First-principles data

According to GGA-PBEsol, AlGa6N7 in I-4m2 has a harmonic mean of the directional hole effective masses of 0.441 m_0, a polycrystalline shear modulus in the Voigt-Reuss-Hill approximation of 107.3 GPa, a VRH-averaged elastic modulus E of 270.9 GPa, a c11 of 366.4 GPa and a c12 of 56.14 GPa.